Computed values

Calculations on the aqueous oxidation of the Si-Sb bond of SiF3-SbH2 (a cluster model of antimony-doped silicon) by H2O2 (3 further explicit waters, etchant at 1 mol/L, multistep oxidation) with PBE0-D3(BJ)/SMD//B3LYP-D4 (remark: this method missed its lab check) yield a ΔGRC relative to isolated reactants (T = 25 °C) of 32.2 kJ/mol, a Gibbs energy of activation for TS1 measured from the separated reactants (Si-O formation and H transfer, 25 °C) of 35.2 kJ/mol, a G_rel of the intermediate (adduct, 25 °C, separated reactants as reference) of 30.4 kJ/mol, a ΔG‡ of TS2 measured from the separated reactants at 25 °C (Sb–O formation with Si–Sb and O–O scission and H transfer) of 42.9 kJ/mol and a product-complex free energy at 25 °C, referenced to the free reactants of -400.5 kJ/mol. With LC-ωPBE-D3(BJ)/SMD//B3LYP-D4, we obtain for Si–O bond cleavage in SiH(GeH3)2-OH (a cluster model of SiGe) by H3PO4 in aqueous solution (direct mechanism with no adduct intermediate, 3 additional explicit waters, etchant concentration 1 mol/L) (remark: this method missed its lab check) a ΔGRC relative to isolated reactants (T = 25 °C) of 15.7 kJ/mol, a ΔG(TS) relative to separated reactants (Si–O formation, Si–O scission, H transfer, 25 °C) of 53.3 kJ/mol and a product-complex free energy at 25 °C, referenced to the free reactants of 2.6 kJ/mol. With LC-ωPBE-D3(BJ)/SMD//B3LYP-D4, we obtain for Si–N bond cleavage in SiF3-N(CH3)2 (a cluster model of SiCN) by HF in aqueous solution (associative attack at 1 molar etchant, with 3 more water molecules included explicitly) (remark: this method missed its lab check) a ΔGRC relative to isolated reactants (T = 25 °C) of 31.9 kJ/mol, a Gibbs energy of activation for TS1 measured from the separated reactants (Si-F formation and H transfer, 25 °C) of 51.3 kJ/mol, a ΔG(INT1, adduct) at 25 °C relative to separated reactants of 15.7 kJ/mol, a ΔG(IM2) relative to isolated reactants (adduct, T = 25 °C) of -61.3 kJ/mol, a ΔG(isolated reactants → TS3) at 25 °C with the Si-O bond forming in TS3 of -45.6 kJ/mol and a G(INT3, adduct) − G(separated reactants) at 25 °C of -81.0 kJ/mol. With ωB97M-V/C-PCM//B3LYP-D4, we obtain for the cleavage of the Si–Si bond in the Si cluster model SiF3-Si(OH)3 by aqueous OH⁻ (associative attack at 1 molar etchant, with 3 more water molecules included explicitly) (remark: this method missed its lab check) a ΔGRC relative to isolated reactants (T = 25 °C) of -40.4 kJ/mol, a first transition-state Gibbs energy referenced to infinitely separated reactants (silicon–oxygen bond formation and 2 hydrogen transfers, 25 °C) of -16.7 kJ/mol, a G_rel of the intermediate (adduct, 25 °C, separated reactants as reference) of -83.7 kJ/mol, a G(TS2) − G(separated reactants) for Si–Si cleavage with H transfer at 25 °C of 2.5 kJ/mol and a product-complex free energy at 25 °C, referenced to the free reactants of -220.9 kJ/mol. Calculations on aqueous Sn–N bond cleavage by HF and H3O⁺ in the SnF3-NHSn(OH)3 cluster model of an oxidized tin nitride surface (pathway with the new ligand coordinating to the metal first, 3 additional explicit waters, preformed etchant complex at 1 mol/L) with ωB97M-V/SMD//B3LYP-D4 (remark: this method missed its lab check; includes the metal's uptake of water; the metal may hold too few waters; forms with a further bridge, which can be much lower, were left out) yield a ΔGRC relative to isolated reactants (T = 25 °C) of -183.0 kJ/mol, a first transition-state Gibbs energy referenced to infinitely separated reactants (tin–fluorine bond formation and 2 hydrogen transfers, 25 °C) of -134.5 kJ/mol, a ΔG(INT) relative to isolated reactants (bond unbroken, new metal-bound group other than H₂O, T = 25 °C) of -212.6 kJ/mol, a relative Gibbs energy of TS2 (Sn-N cleavage and H transfer, 25 °C, separated reactants = 0) of -124.6 kJ/mol and a product-complex free energy at 25 °C, referenced to the free reactants of -244.4 kJ/mol. Calculations on the wet-etch step cleaving the Ge-H bond of GeH2(SiH3)-H (SiGe cluster model) with HF2⁻ and NH4⁺ in water (3 extra explicit H2O, [preassociated etchant] = 1 M, direct route, no adduct) with r2SCAN-D4/SMD//B3LYP-D4 (remark: this method missed its lab check) yield a ΔGRC relative to isolated reactants (T = 25 °C) of 28.2 kJ/mol, a free energy barrier measured from the isolated reactants at 25 °C for forming Ge–F and breaking Ge–H with H transfer of 119.7 kJ/mol and a product-complex free energy at 25 °C, referenced to the free reactants of 20.5 kJ/mol. Calculations on the breaking of the Si-N bond in a cluster model of SiCN, Si(CH2SiH3)(OH)2-NHSiH3, by H3PO4 with H3O⁺ participation in the aqueous phase (3 more waters included explicitly, 1 mol dm⁻³ etchant with its components already associated, proceeds associatively) with LC-ωPBE-D3(BJ)/SMD//B3LYP-D4 (remark: this method missed its lab check) yield a ΔGRC relative to isolated reactants (T = 25 °C) of 9.9 kJ/mol, an activation free energy from the separated reactants to the first transition state (Si–O bond formation) at 25 °C of 43.7 kJ/mol, a G_rel of the intermediate (adduct, 25 °C, separated reactants as reference) of 10.8 kJ/mol and a product-complex free energy at 25 °C, referenced to the free reactants of -53.0 kJ/mol. With r2SCAN-D4/SMD//B3LYP-D4, we obtain for OH⁻ etching of the Si–As bond of SiF3–AsH2 in water, a cluster representation of arsenic-doped silicon (associative attack at 1 molar etchant, with 3 more water molecules included explicitly) (remark: this method missed its lab check) a ΔGRC relative to isolated reactants (T = 25 °C) of 33.5 kJ/mol, a ΔG(INT1, adduct) at 25 °C relative to separated reactants of -63.3 kJ/mol, a Gibbs energy at 25 °C of the second transition state, where the silicon–arsenic bond breaks, referenced to infinitely separated reactants of -24.1 kJ/mol, a Gibbs free energy change at 25 °C from the separated reactants to the second intermediate, with the bond broken and a new group bonded to the central atom of -41.0 kJ/mol, a free-energy change for forming the third intermediate (cleaved bond, new group at the reaction centre) from the separated reactants at 25 °C of -34.3 kJ/mol and a product-complex free energy at 25 °C, referenced to the free reactants of -140.6 kJ/mol.